## the reaction cyclo[C(CHCH2)CHCHCHCHCH]* → cyclo[C(CHCH)CHCHCHCHCH]* + H* on Mo(111)
optB88-vdW//rev-vdW-DF2 results
remark: not checked against measurements
reaction energy with each species adsorbed separately: 0.05 eV

## Al–N(CH$_{3}$)$_{3}$ bond cleavage in Al(N(CH$_{3}$)$_{3}$)* to give Al* + N(CH$_{3}$)$_{3}$* on the Al-terminated (100) surface of RuAl
harmonic transition-state theory on r2SCAN+rVV10//rev-vdW-DF2 results
remark: the same calculation in rev-vdW-DF2 missed its lab check on barriers; a lower minimum than the products' lies just after the saddle; only an estimate, as no saddle converged
300 °C reverse rate constant per site at unit coverages, log10(k/s⁻¹): 7.4

## Si-doped GaN (P63mc, 2.08% of Ga sites substituted, 9.2×10²⁰ cm⁻³), neutral dopants in a periodic supercell, undoped r2SCAN lattice parameters, without SOC
LAK on r2SCAN geometries results
remark: the same calculation in HSE06 missed its lab check
E$_{F}$ − E$_{V}$: 3.816 eV
increase in the optical gap ΔE$_{g}$,opt: 1.272 eV
m*$_{e}$,opt: 0.423 m_e
Drude plasma frequency: 1.73 eV

## gas-phase reaction Y(OiPr)3 + NH3 → Y(NH2)(OiPr)2 + iPrOH
ωB97M(2)//PBE0-D3(BJ) results
remark: not checked against measurements
ΔrH(298 K): 82.4 kJ/mol

## clean (10$\bar{1}$0) facet of AlN, etch step HF(g) → F (on 1 Al) + H (on 1 N) (HF splitting its H-F bond, starting over Al and N), 0.93 nm² slab model
r2SCAN+rVV10 results
HOMO level of the slab before the etch step (E$_{vac}$ = 0): -5.85 eV
pre-reaction lowest unoccupied energy level of the slab with respect to vacuum: -2.73 eV
change in surface-normal dipole per cell with products adsorbed vs. the pre-reaction surface (outward positive): -0.23 e Å

## low-density a-InGaZnO$_{4}$ model with ρ = 5.53 g·cm⁻³, In atom (bonded to 5 O; to 6 O without the defect; 2.47 Å from the defect) at an O vacancy (charge 0; the missing O was bonded to 2 In and 1 Ga; nearest metals In at 1.5 Å, Ga at 1.7 Å, In at 2.5 Å, Zn at 3.2 Å and In at 3.5 Å)
DFT-r2SCAN results
remark: not checked against measurements; a learned potential made the glass; with the core hole its sign may differ
initial-state In 1s binding energy relative to the average for indium in the defect-free film: 0.32 eV
In 1s BE shift (initial state only, same atom, defective minus pristine): 0.30 eV

## P42/nmc tetragonal Hf$_{0.5}$Zr$_{0.5}$O$_{2}$ containing 6.25% titanium on the metal sites, epitaxially strained to the (001) plane of the polar phase at +1% biaxial strain, in its own lowest-energy orientation, single Hf$_{15}$Zr$_{15}$Ti$_{2}$O$_{64}$ SQS
HSE06 on r2SCAN+rVV10 geometries results
remark: the same calculation in r2SCAN+rVV10 missed its lab check; the tetragonal cell is distorted, and is tetragonal only on average
total energy relative to the ferroelectric orthorhombic (Pca2_1) film: 26.0 meV per formula unit

## cubic ZnSe (F$\bar{4}$3m, cubic), undissociated screw dislocation, dislocation with b = 1/2⟨110⟩ lying along ⟨110⟩, lowest-lying core structure located, periodic dipole model, 20 Å between cores
dielectric-dependent r2SCAN hybrid on r2SCAN geometries results
remark: not checked against measurements
dislocation line energy (core + elastic): 0.569 eV/Å

## NH$_{2}$/OH/NH-terminated amorphous Si$_{2}$N$_{2}$O (1.7, 3.4 and 3.4 groups/nm², respectively), reaction N-H* + Si3H8 → N-SiH2(SiH3)* + SiH4, slab cell with a surface area of 1.18 nm²
r2SCAN+rVV10 results
remark: this method missed its lab check on barriers; its edge-sharing tetrahedra may be unusually reactive; one patch of a glass that a learned potential made; the slab has a lower form
ΔE‡ (from the adsorbed state): 1.73 eV
transition-state energy relative to the separated reactants: 1.15 eV

## a-SiN:H ([H] = 20 at.%, cell composition Si$_{44}$N$_{62}$H$_{26}$), one N2 molecule, at one cell's bottleneck, in a ring of 6 Si and 6 N atoms, centred 1.07 Å from the nearest atom of the undisturbed glass, closest contact N to H 2.14 Å, at the transition state
r2SCAN+rVV10 results
remark: the glass is a bond-switching model; for the intact gas, which may also react with the glass
total Bader charge of the molecule: -0.14 e
molecular bond distance d$_{mol}$: 1.122 Å
Δr$_{max}$ of the host atoms: 1.49 Å
deformation energy of the glass: 1.52 eV

## amorphous Al2O3 with 7.2 OH per nm², carrying the product of MoCl5 → MoCl4* + Cl* (with one of the surface's O pulled off it and onto the Mo in the product's settled form, so that the unit has no bond to the surface), H2 adsorbed, 1.11 nm² supercell, gas pressure 10 Pa
transition-state theory on r2SCAN+rVV10 results
remark: not checked against measurements; one patch of a glass that a learned potential made; the precursor's own reaction is doubtful; the slab has a lower form
log10 of the equilibrium site occupancy (fraction of sites) by the intact molecule at 250 °C, neglecting reactions: -7.0

## orthorhombic LiSr$_{2}$Ge$_{3}$ (Fddd, orthorhombic), r2SCAN-optimized geometry with lattice parameters a < b < c
HSE06 + Boltzmann transport with a constant mean free path results
remark: the same calculation in r2SCAN missed its lab check; its Fermi surface is small, so slight doping could change this greatly; so anisotropic that a polycrystal's value can lie far from the mean
n$_{H}$(295 K) from the magnitude of the mean Hall coefficient: 0.442 ×10²² cm⁻³
Hall mobility at 295 K normalized to a 1 nm mean free path: 0.880 cm²/Vs

## an isolated pair of neutral La and Au atoms, lowest electronic state found, head-on collision, by centre-of-mass energy
scalar-relativistic PBE0 results
remark: not checked against measurements
r$_{min}$(E = 1000 eV): 0.778 Å
r$_{min}$(E = 3000 eV): 0.575 Å

## bromellite (BeO), substitutional gallium impurity at the beryllium site, q = +1, n$_{def}$ = 1 × 10²⁰ cm⁻³, no scattering by free carriers
HSE06 (partly with r2SCAN force constants) + T-matrix and Boltzmann transport results
remark: the same calculation in r2SCAN missed its lab check on dopants that give free carriers; the defect's scattering is probably a little low
κ$_{L}$ (⊥ c, 300 K): 181 W m⁻¹ K⁻¹
phonon thermal conductivity parallel to the c-axis at T = 300 K: 187 W m⁻¹ K⁻¹

## product-complex minimum on the gas-phase potential energy surface for MoOCl$_{4}$ + Si(OSiH$_{3}$)$_{3}$ → MoOCl$_{3}$ + SiCl(OSiH$_{3}$)$_{3}$, doublet; second reactant: a molecular model of an E′ centre, which is a threefold Si with an unpaired electron; surface modeled: silica
r2SCAN-D4//ωB97X-D3(BJ) results
remark: not checked against measurements
relative enthalpy ΔH at 298 K (isolated reactants taken as zero): -290.6 kJ/mol

## aqueous oxidation of the Si-Si bond of SiH2(OH)-Si(GeH3)3 (a cluster model of SiGe) by peracetic acid, 3 additional explicit water molecules, 1 M etchant, stepwise oxidation
ωB97M-V/SMD//B3LYP-D4 results
remark: this method missed its lab check; in ωB97M-V/SMD it lies below a neighboring minimum, so is no barrier from that side
ΔG‡(TS1) relative to separated reactants (Si–O formation + 2 H transfers, 25 °C): 63.0 kJ/mol